{"compound": "SiHOH adsorbed on the (110) facet of Mo3Si with Si as the terminating layer", "method": "rev-vdW-DF2", "remark": "some starts fell apart, so it may be short-lived", "shortest bond from adsorbate Si to surface Mo [Å]": 2.43, "shortest bond from adsorbate Si to surface Si [Å]": 2.48, "shortest bond from adsorbate H to surface Mo [Å]": 1.82, "O-H bond length within the adsorbate [Å]": 0.97, "O-Si bond length within the adsorbate [Å]": 1.65, "Si-H bond length within the adsorbate [Å]": 1.71}
{"compound": "the reaction SiBrCl2* → SiCl2* + Br* on Si-terminated hexagonal MoSi2(10-11)", "method": "RPBE//rev-vdW-DF2", "remark": "not checked against measurements; the surface itself rearranges", "reaction energy (each species adsorbed separately) [eV]": -0.66}
{"compound": "dissociative attachment process e + ZrO(OH) → O⁻ + Zr(OH) in the gas phase", "method": "ωB97M-V//ωB97X-D3(BJ)", "remark": "not checked against measurements", "thermochemical threshold energy at 0 K [eV]": 6.05}
{"compound": "amorphous Ga-Zn-O with Ga:Zn = 1:1", "system": "O atom (bonded to 3 Ga; 2.45 Å from the defect) at an O vacancy holding two H (charge 0; as two H on metals; the missing O was bonded to 2 Ga and 1 Zn; nearest metals Ga at 1.8 Å, Zn at 1.9 Å, Ga at 2.2 Å, Zn at 3.2 Å and Ga at 3.2 Å)", "method": "LAK on r²SCAN geometries", "remark": "such values missed their lab check; a learned potential made the glass", "quadrupole coupling C_Q of ¹⁷O [MHz]": 6.00}
{"compound": "reaction Ni(iPr-amd)* → Ni* + iPr-amd* on Ni-terminated δ-Ni2Si(100) (axes b < a < c)", "system": "iPr-amd: N,N'-diisopropylacetamidinate", "method": "RPBE//rev-vdW-DF2", "remark": "this method puts whole depositions too far uphill", "reaction energy (each species adsorbed separately) [eV]": -0.25}
{"compound": "TiN(111), with a full layer of O in the places of the next N, and H on one O in three", "system": "Cl atom (bonded to Mo; accepting an H bond from O; one of 3 alike) of intact adsorbed MoCl5, coverage 1.08 per nm²", "method": "RPBE ΔSCF on r²SCAN+rVV10 geometries", "remark": "not checked against measurements; an idealized termination; may be in another magnetic state; a bond of the surface opens", "core-level Cl 2p3/2 binding-energy shift (relative to Cl bonded to H in gaseous HCl, after adding the adsorbate-free surface's work function) [eV]": -6.54}
{"compound": "LaCp3 adsorbed on bare Cu(111)", "system": "undissociated, 1.14 molecules/nm²", "method": "r²SCAN+rVV10", "remark": "this method missed its lab check; at best metastable, as a reacted form is lower in r2SCAN+rVV10", "adsorption energy (negative if bound) [eV]": -1.28}
{"compound": "Pb:ZrO2 in the antipolar Pbca phase, 3.12 cation% Pb, with compensating V_O on 1.56% of O sites", "system": "zero external stress, random alloy modelled by one Zr31PbO63 SQS", "method": "LDA", "remark": "not checked against measurements", "energy relative to the polar Pca21 phase [meV per formula unit]": -10.4}
{"compound": "cubic BAs", "space_group": "F-43m", "system": "Ti-on-B substitution (Ti_B), neutral, 1 unpaired electron, Ti relaxed off the site, like an interstitial beside a vacancy, 1e20 defects/cm³, 300 K, relaxation-time approximation", "method": "r²SCAN + T-matrix and Boltzmann transport", "remark": "this method missed its lab check; leaves out scattering by the defect's spin or reorientation; rough, as its electronic state depends on the k-points", "phonon frequency (below which 50% of the heat is carried) [THz]": 1.1, "phonon mean free path (below which 50% of the heat is carried) [nm]": 2400}
{"compound": "BN", "space_group": "F-43m", "system": "Ni in an interstitial position (Ni_i), neutral point defects, number density 1·10²⁰ cm⁻³", "method": "r²SCAN + T-matrix and Boltzmann transport", "remark": "this method missed its lab check; rough, as a distortion around the defect is nearly unstable", "mean phonon-defect scattering rate (3 THz) [ns⁻¹]": 650, "mean phonon-defect scattering rate (4 THz) [ns⁻¹]": 98, "mean phonon-defect scattering rate (6 THz) [ns⁻¹]": 310, "mean phonon-defect scattering rate (8 THz) [ns⁻¹]": 78, "mean phonon-defect scattering rate (12 THz) [ns⁻¹]": 200, "mean phonon-defect scattering rate (16 THz) [ns⁻¹]": 200}
{"compound": "gaseous Al(C2H5)I2", "method": "ωB97X-D3(BJ)", "dipole moment [D]": 1.84}
{"compound": "NH2/NH-terminated β-Si3N4(0001) (6.0 NH2 nm⁻², 6.0 NH nm⁻²)", "system": "band of the C-H stretch of CH3 bonded to N (mixed with the symmetric C-H stretch of CH3 bonded to N; the 3rd highest in wavenumber of 3 such; 2 modes per cell) at the reacting site after the step N-H* + HfCp(NMe2)3 → N-Hf(C5H5)(NMe2)2* + HNMe2, in-plane cell area of 1.5 nm²", "method": "r²SCAN+rVV10", "remark": "the product may have lower forms", "mean length of the stretching bonds [Å]": 1.103, "Cartesian force constant between the bond's two atoms (along the bond) [eV/Å²]": 26.7, "share of the named motion in the band [%]": 78}
{"compound": "slab model of the monoclinic Hf0.5Zr0.5O2 (111) surface (P21/c, free-standing, 5 cation layers)", "system": "ordering: alternating Hf/Zr planes, biaxial strain: -3%, adsorbates: none", "method": "r²SCAN+rVV10", "remark": "not checked against measurements", "mean cation Bader charge in cation layer 1 (counted from the face with the higher vacuum level) [e]": 2.63, "mean cation Bader charge in cation layer 2 (counted from the face with the higher vacuum level) [e]": 2.67, "mean cation Bader charge in cation layer 3 (counted from the face with the higher vacuum level) [e]": 2.67, "mean cation Bader charge in cation layer 4 (counted from the face with the higher vacuum level) [e]": 2.67, "mean cation Bader charge in cation layer 5 (counted from the face with the higher vacuum level) [e]": 2.63}
{"compound": "5-layer stack of WSe2 in AbA CaC AcA BaB AbA stacking", "system": "stacking listed bottom to top, anions in uppercase", "method": "HSE06 on r²SCAN+rVV10 geometries", "remark": "not checked against measurements", "conduction band minimum relative to the vacuum above (at 0.53 of the way from Γ to K) [eV]": -3.587, "share of the conduction band minimum on layer 1 from the bottom [%]": 4, "share of the conduction band minimum on layer 2 from the bottom [%]": 17, "share of the conduction band minimum on layer 3 from the bottom [%]": 28, "share of the conduction band minimum on layer 4 from the bottom [%]": 34, "share of the conduction band minimum on layer 5 from the bottom [%]": 17}
{"compound": "fourth transition state in the aqueous cleavage of the Si-O bond of SiF2-O in the ring SiF2O(SiH2O)3 (a cluster model of SiO2) by F⁻", "system": "3 further explicit waters, etchant at 1 mol/L, associative path; at this point: Si-O breaks", "method": "B3LYP-D4/C-PCM", "Si-O distance (bond to the leaving group) [Å]": 3.136, "magnitude of the imaginary frequency [cm-1]": 40}
{"compound": "InGaZnO4 (amorphous, low density, 5.53 g/cm³)", "system": "O atom (bonded to 1 In and 2 Ga at 1.80 to 2.17 Å), quenched sample no. 7, free of defects", "method": "HSE06 on r²SCAN geometries", "remark": "such values missed their lab check; a learned potential made the glass", "quadrupole coupling C_Q of ¹⁷O [MHz]": 5.06}
{"compound": "Te-substitutional F in freestanding ML 2H-WTe2", "method": "HSE06", "remark": "such sites, shapes and spins missed their lab check", "net spin moment (charge -1) [μB]": 0.0, "distance from the F atom to its nearest neighbour, W (charge -1) [Å]": 2.21, "Bader charge of the F atom (charge -1) [e]": -0.77, "net spin moment (charge -2) [μB]": 1, "distance from the F atom to its nearest neighbour, W (charge -2) [Å]": 2.15, "Bader charge of the F atom (charge -2) [e]": -0.76}
{"compound": "CuAu-type GaInAs2", "system": "antisite As on the Ga sublattice (As_Ga), (001) layers occupied alternately by In and Ga (in practice a mostly random solid solution), charge q = 0", "method": "r2SCAN", "Bader charge of As (one atom 0.0 Å from the defect's centre) [e]": 0.25, "Bader charge of As (mean over 4 atoms 2.6 Å from the defect's centre) [e]": -0.58, "Bader charge of In (mean over 2 atoms 4.1 Å from the defect's centre) [e]": 0.70, "Bader charge of Ga (mean over 2 atoms 4.2 Å from the defect's centre) [e]": 0.68, "Bader charge of In (mean over 6 atoms 4.2 Å from the defect's centre) [e]": 0.70, "Bader charge of Ga (mean over 2 atoms 4.3 Å from the defect's centre) [e]": 0.67}
{"compound": "cubic GaP", "system": "missing Ga atom (v_Ga), most favourable atomic arrangement for each defect charge", "method": "r2SCAN", "remark": "not checked against measurements", "lowest principal value of the elastic dipole (positive if it expands the crystal) (charge -2, Fermi level at the valence band top) [eV]": -10.4, "middle principal value of the elastic dipole (positive if it expands the crystal) (charge -2, Fermi level at the valence band top) [eV]": -3.8, "highest principal value of the elastic dipole (positive if it expands the crystal) (charge -2, Fermi level at the valence band top) [eV]": -3.8}
{"compound": "amorphous In-Ga-O with In:Ga = 1:1", "system": "O atom (neighbours Ga at 1.92 Å (which has 5 O), In at 2.15 Å (6 O), In at 2.22 Å (6 O), In at 2.28 Å (6 O)), sample 1, generated by quenching, no defect introduced, smeared by 1 eV, energy axis anchored to the peak position measured for ZnO", "method": "LAK with a full core hole on r²SCAN geometries", "remark": "not checked against measurements; a learned potential made the glass", "peak cross-section of the O K-edge absorption (1st of 3 peaks) [Mb]": 0.81, "peak cross-section of the O K-edge absorption (2nd of 3 peaks) [Mb]": 0.78, "peak cross-section of the O K-edge absorption (3rd of 3 peaks) [Mb]": 0.87}
{"compound": "an adlayer of atomic O on Sc/Si-terminated ScSi(010) (axes c < a < b)", "system": "1.16 nm² cell", "method": "optB88-vdW//rev-vdW-DF2", "remark": "not checked against measurements; the surface itself rearranges; lies above a mixture of thinner and denser layers in rev-vdW-DF2; the program warned about an electronic state", "mean formation energy per adsorbate (2.6 per nm², against O2(g)) [eV]": -4.26, "mean formation energy per adsorbate (9.5 per nm², against O2(g)) [eV]": -4.34, "mean formation energy per adsorbate (12.0 per nm², against O2(g)) [eV]": -4.42}
{"compound": "amorphous multicomponent oxide with In, Ga and Zn cations in a mole ratio of 10:1:1", "system": "O atom (bonded to 2 In and 1 Ga; 2.70 Å from the defect) at interstitial H (charge +1; as a hydroxyl; nearest metals In at 2.6 Å, In at 2.7 Å, In at 2.7 Å, Ga at 2.9 Å and In at 3.0 Å)", "method": "r2SCAN", "remark": "such values missed their lab check; a learned potential made the glass", "quadrupole coupling C_Q of ¹⁷O [MHz]": 6.49, "field-gradient asymmetry η": 0.39}
{"compound": "α-AlF3(01-12) with one added AlF3 unit", "system": "reaction Al* + 3 F* + 2 Zn(C2H5)2(g) → AlF(C2H5)2(g) + 2 ZnF(C2H5)(g) at the added Al atom (originally bonded to 5 F), 1.92 nm² cell", "method": "r²SCAN+rVV10", "remark": "this method missed its lab check on which materials etch", "overall reaction energy per atom removed [eV]": 4.88}
{"compound": "gas-phase reaction Sb(tBu)Cl2 → SbCl2 + tBu", "method": "a collision-limit estimate on ωB97M-V//PBE0-D3(BJ)", "remark": "not checked against measurements", "log10 of an upper bound on the high-pressure rate constant in s⁻¹ (200 °C)": -3.9, "log10 of an upper bound on the high-pressure rate constant in s⁻¹ (300 °C)": 0.2, "log10 of an upper bound on the high-pressure rate constant in s⁻¹ (400 °C)": 3.1}